First-principles data

interface of In0.375Al0.4375Ga0.1875Sb with Ga0.1875Al0.8125Sb on a (001) In0.3125Ga0.6875Sb substrate by HSE06 with spin–orbit coupling → conduction band offset ΔEc (positive if lower in In0.375Al0.4375Ga0.1875Sb) 0.193 eV, valence band offset ΔEv (positive if lower in Ga0.1875Al0.8125Sb) 0.169 eV, calculated bandgap of In0.375Al0.4375Ga0.1875Sb 0.919 eV, calculated bandgap of Ga0.1875Al0.8125Sb 1.28 eV
tetragonal InGaP2 (100) [zincblende (110)] with an orthorhombic Sr2In2O5 (100) overlayer by r2SCAN+rVV10 with HSE06 band edges → valence band offset ΔEv (positive if lower in InGaP2) -0.851 eV, conduction band offset ΔEc (positive if lower in InGaP2) -0.333 eV
tetragonal FeGa3(111) surface (P42/mnm, no. 136), NSP calculation by r2SCAN → vacuum work function 4.32 eV
orthorhombic barium iodide (001) with a rhombohedral indium monoselenide (0001) overlayer by r2SCAN+rVV10 with HSE06 band edges → valence band offset ΔEv (positive if lower in BaI2) 0.107 eV, conduction band offset ΔEc (positive if lower in BaI2) -2.67 eV
I4/mmm In(101) on P-6m2 NbN(10-12), fit 3 by r2SCAN+rVV10 → W_sep 2.55 J/m², minimum atom–atom distance between film and substrate 2.88 angstrom, work function difference (In minus NbN) -0.112 eV
tin on indium phosphide (100) by r2SCAN with HSE06 band edges (remark: this method failed a lab check: a barrier's change between two contacts on one III–V crystal; this method failed a lab check: a barrier's change between two nitrides or other such compounds on Si or Ge) → n-type Schottky barrier height 0.270 eV, p-type Schottky barrier height 1.07 eV [expt.: Sn on InP: Schottky barrier for electrons 0.35 eV (single crystal, (110) face, n-type, clean UHV-cleaved surface, I-V)]
rhombohedral Ba3Nb2O8 (01-12) with an orthorhombic lanthanum indate (001) overlayer by r2SCAN+rVV10 with HSE06 band edges → valence band offset ΔEv (positive if lower in Ba3Nb2O8) 0.976 eV, conduction band offset ΔEc (positive if lower in Ba3Nb2O8) -0.865 eV
cubic germanium (100) with a hexagonal BaAgP (10-10) overlayer by r2SCAN+rVV10 with HSE06 band edges → valence band offset ΔEv (positive if lower in Ge) -0.250 eV, conduction band offset ΔEc (positive if lower in Ge) -0.186 eV